Computed values

According to LAK with a full core hole on r²SCAN geometries, an O atom (neighbours Zn at 2.09 Å (which has 5 O), Ga at 2.11 Å (5 O), In at 2.14 Å (5 O), In at 2.18 Å (5 O)) in glassy InGaZnO4 (no defects, quench #2, broadening = 1 eV, energy calibrated to expt. ZnO peak) (remark: such values missed their lab check; a learned potential made the glass) has an O K-edge absorption threshold (taken at a cross-section of 0.25 Mb) of 531.60 eV, a normalized first moment of the O K-edge XAS spectrum over 528–548 eV of 538.39 eV, an O K-edge NEXAFS peak position (1st of 5) of 533.0 eV, a hν at the 2nd of 5 O K-edge absorption maxima of 534.7 eV, an O K-edge photoabsorption peak location (no. 3 of 5) of 537.1 eV and an O K-edge XANES peak energy (peak 4 of 5) of 540.4 eV.